Computed values

We ran vdW-DF-C09 on BaAl2ZrO6 in P2_1/c (at 10 GPa) and found that its conduction-band effective mass is 0.82 mₑ. When LiAgB2S4 in I-4 is calculated with DFT-PBEsol, the conduction-band effective mass is 0.45 mₑ. When RbBe4As3 in P4/mmm (on the lattice of CsBe4As3) is calculated with AM05, the conduction-band effective mass is 0.39 mₑ. We ran r2SCAN+rVV10 on Ga4AlInN6 in R3 and found that its conduction-band effective mass is 0.18 mₑ. When PbGeBr4 in P2/m is calculated with rVV10, the conduction-band effective mass is 0.36 mₑ. When CuCoSnS4 in Imma is calculated with DFT (r2SCAN) (remark: doubtful), the conduction-band effective mass is 0.65 mₑ. We ran DFT (r2SCAN) on Al7As4Sb3 in R3 (+2.4% uniaxial strain along [0001], other dimensions held) and found that its conduction-band effective mass is 0.33 mₑ. When CdAlPS in R3m is calculated with OFR2, the conduction-band effective mass is 0.18 mₑ. We ran r2SCAN+D4 on C10H2I2O2S2 in P2_1/c and found that its conduction-band effective mass is 2.75 mₑ. We ran LMBJ on K5AgAs2 in R-3m (on the lattice of Rb5AgAs2) and found that its conduction-band effective mass is 0.28 mₑ. When Cu4Sb4Se3STe4 in Pm (-1% biaxial strain in the (001) plane) is calculated with r2SCAN+D3(BJ), the conduction-band effective mass is 0.13 mₑ. We ran rSCAN on AgBi2S3Cl in P21/m (+2% biaxial strain in the (001) plane, other dimensions held) and found that its conduction-band effective mass is 0.32 mₑ. When C7H16F3NO3S in P-1 (at 0.5 GPa) is calculated with rVV10 (remark: doubtful: the cell isn't fully relaxed), the conduction-band effective mass is 1.20 mₑ. When C16H6Cl2N4 in P21/c (at 3 GPa) is calculated with r2SCAN+D3(BJ), the conduction-band effective mass is 1.74 mₑ. We ran HSE06+D3 on C16H16N2S4 in P-1 (remark: doubtful) and found that its conduction-band effective mass is 3.86 mₑ. We ran DFT (r2SCAN) on SrSiF in R-3m and found that its conduction-band effective mass is 0.29 mₑ.